DFT results

According to DFT-r2SCAN, Ba2PdIrO6 [I4/m] has an electron effective mass m* of 2.10 m_0.